We ran DFT (PBEsol) on a neutral vanadium antisite on the gallium site in tetragonal VRh$_2$Ga (space group P4/mmm) (32-atom supercell, referenced to the pure elements) and found that its energy of formation is 0.84 eV.
We ran hybrid DFT (HSE06) on the neutral Pd$_{Ag}$ defect in tetragonal Pd$_6$NiAg (space group P4/mmm) (32-atom supercell, referenced to the pure elements) (remark: doubtful: it includes the strain energy of another functional's geometry) and found that its energy of formation is -0.08 eV.
We ran r2SCAN+rVV10 on the neutral Pb$_{i}$ defect in monoclinic ordered PbHf$_{0.5}$Ti$_{0.5}$O$_3$ (space group Cm) (30-atom supercell, referenced to the pure elements) (remark: doubtful: the cell, or its vacuum, may be too small for this result) and found that its energy of formation is 6.84 eV.
We ran hybrid DFT (HSE06) on the neutral Va$_{Te}$ defect in rhombohedral Na$_2$SiTeO$_6$ (space group R3) (40-atom supercell, referenced to the pure elements) and found that its energy of formation is 12.34 eV.
When the neutral P$_{Sb}$ defect (next to 3 Al and 1 Ga) in trigonal GaAl$_2$PSb$_2$ (space group P3m1) (54-atom supercell, referenced to the pure elements) is calculated with DFT (r2SCAN), the energy of formation is -0.78 eV.
We ran BLYP on the neutral O$_{i}$ defect in tetragonal La$_2$Pd$_4$InGe$_3$ (space group P$\bar{4}$m2) (30-atom supercell, referenced to the pure elements) (remark: doubtful: it includes the strain energy of another functional's geometry) and found that its energy of formation is -2.29 eV.
When a neutral Cu-on-Sr antisite in Sr2CuB2O6 (space group P21/c) (44-atom cell, from the pure elements) is calculated with hybrid DFT (HSE06) (remark: doubtful: it includes the strain energy of another functional's geometry), the energy of formation is 6.51 eV.
We ran DFT-LDA on the neutral Va$_{As}$ defect (site 1 of 3) in tetragonal Al$_6$PAs$_5$ (space group P$\bar{4}$m2) (48-atom supercell, referenced to the pure elements) (remark: doubtful: it includes the strain energy of another functional's geometry) and found that its energy of formation is 4.12 eV.
We ran SevenNet-l3i5 (machine-learned potential) on a neutral Cu vacancy in Ir2NiCu2Al3 (space group Cmm2) (32-atom cell, from the pure elements) and found that its energy of formation is 0.90 eV.
When the neutral Va$_{Ga}$ defect (site 2 of 2) in triclinic CaGa$_4$ (space group P$\bar{1}$) (25-atom supercell, Ga-rich conditions) is calculated with DFT (r2SCAN), the energy of formation is 0.94 eV.
We ran hybrid DFT (HSE06) on the neutral Va$_{Au}$ defect in cubic AuZn (space group P2$_1$3) (32-atom supercell, Zn-rich conditions) (remark: doubtful: it includes the strain energy of another functional's geometry) and found that its energy of formation is 0.49 eV.
We ran DFT-LDA on the neutral Va$_{P}$ defect in rhombohedral ordered AlP$_{0.25}$Sb$_{0.75}$ (space group R3m) (32-atom supercell, referenced to the pure elements) and found that its energy of formation is 3.30 eV.
When a neutral Ga-on-Te antisite (site 6 of 6) in a sheet of InGa2Te3 (36-atom cell, from the pure elements) is calculated with SevenNet-0+D3(BJ) (machine-learned potential), the energy of formation is 1.56 eV.
We ran hybrid DFT (HSE06) on the neutral Va$_{Si}$ defect (site 4 of 4) in orthorhombic GeSi$_2$ (space group Amm2) (36-atom supercell, Ge-rich conditions) (remark: doubtful: it includes the strain energy of another functional's geometry) and found that its energy of formation is 3.55 eV.
When the neutral Va$_{Sb}$ defect (5-fold site) in tetragonal Hf$_2$SnSb$_3$ (space group P$\bar{4}$m2) (24-atom supercell, referenced to the pure elements) is calculated with hybrid DFT (HSE06) (remark: doubtful: it includes the strain energy of another functional's geometry), the energy of formation is 2.56 eV.
We ran SOGGA on a neutral As interstitial in SrAuAs (space group P-6m2) (36-atom cell, from the pure elements) (remark: doubtful: it includes the strain energy of another functional's geometry) and found that its energy of formation is 1.26 eV.
We ran MACE-MPA-0 (machine-learned potential) on the neutral Va$_{Zn}$ defect in monoclinic Hf$_4$ZnN$_2$ (space group P2$_1$/m) (28-atom supercell, referenced to the pure elements) and found that its energy of formation is 1.21 eV.
We ran DFT (r2SCAN) on the neutral Zr$_{i}$ defect in hexagonal Zr$_6$MnIn$_2$ (space group P$\bar{6}$2m) (27-atom supercell, referenced to the pure elements) and found that its energy of formation is 3.09 eV.
When the neutral Rh$_{Pd}$ defect (site 1 of 3) in tetragonal Ca$_4$RhPd$_3$ (space group P4/mmm) (32-atom supercell, referenced to the pure elements) is calculated with SG4 (remark: doubtful: it includes the strain energy of another functional's geometry), the energy of formation is 0.93 eV.
We ran DFT (PBEsol) on the neutral Va$_{Bi}$ defect in tetragonal BaMg$_2$Bi$_2$ (space group I4/mmm) (45-atom supercell, referenced to the pure elements) and found that its energy of formation is 2.00 eV.
We ran BEEF-vdW on a neutral Sb vacancy (next to 3 Cu) in Sr2NiCuSb2 (space group P-6m2) (24-atom cell, from the pure elements) (remark: doubtful) and found that its energy of formation is 2.75 eV.
When the neutral Va$_{Mn}$ defect (next to 4 Ge and 8 Mn) in tetragonal ordered Mn$_3$Ge$_{0.5}$Si$_{0.5}$ (space group P4/mmm) (32-atom supercell, referenced to the pure elements) is calculated with DFT (r2SCAN), the energy of formation is 0.87 eV.
We ran SevenNet-0 (machine-learned potential) on the neutral Ta$_{Pt}$ defect in tetragonal TaPt (space group P4/nmm) (32-atom supercell, Pt-rich conditions) and found that its energy of formation is 1.80 eV.
We ran DFT-LDA on the neutral Al$_{Ga}$ defect (site 2 of 7) in rhombohedral ordered Ga$_{0.875}$Al$_{0.125}$As$_{0.125}$Sb$_{0.875}$ (space group R3m) (48-atom supercell, referenced to the pure elements) (remark: doubtful: it includes the strain energy of another functional's geometry) and found that its energy of formation is -0.08 eV.
When a neutral Se vacancy (site 3 of 9) in Hf4ZrSSe9 (space group P3m1) (45-atom cell, from the pure elements) is calculated with r2SCAN+D3(BJ), the energy of formation is 4.14 eV.
We ran DFT (r2SCAN) on the neutral Va$_{Zr}$ defect in cubic ZrAg$_2$In (space group Fm$\bar{3}$m) (32-atom supercell, referenced to the pure elements) (remark: doubtful) and found that its energy of formation is 0.36 eV.
When a neutral Ti-on-Zr antisite in HfZr2TiO8 (space group C2/m) (36-atom cell, from the pure elements) is calculated with r2SCAN+rVV10, the energy of formation is 1.14 eV.
We ran rSCAN on a neutral Ag-on-Mg antisite in KMgAgSe2 (space group Cmme) (30-atom cell, from the pure elements) (remark: doubtful: it includes the strain energy of another functional's geometry) and found that its energy of formation is 3.17 eV.
We ran BEEF-vdW on a neutral Sb vacancy (site 1 of 2) in Ga4AsSb3 (space group P-4m2) (32-atom cell, from the pure elements) (remark: doubtful: it includes the strain energy of another functional's geometry) and found that its energy of formation is 2.13 eV.
When the neutral O$_{i}$ defect in hexagonal Ta$_2$CoAl$_3$ (space group P6$_3$/mmc) (36-atom supercell, referenced to the pure elements) is calculated with optPBE-vdW (remark: doubtful: it includes the strain energy of another functional's geometry), the energy of formation is -1.60 eV.
When the neutral Cu$_{i}$ defect in triclinic PbCdSn$_2$Se$_4$ (space group P$\bar{1}$) (32-atom supercell, referenced to the pure elements) is calculated with DFT-LDA (remark: doubtful: it includes the strain energy of another functional's geometry), the energy of formation is 1.34 eV.
We ran DFT (r2SCAN) on a neutral La-on-In antisite (12-fold site) in LaCoIn5 (space group P4/mmm) (28-atom cell, from the pure elements) and found that its energy of formation is 1.06 eV.